DFT results

MACE-MPA-0 (machine-learned potential) gives ordered HgS₀.₆Te₀.₄ (space group I4̄m2, #119) a lowest optical phonon frequency at Γ (imaginary shown as negative) of 19.45 1/cm.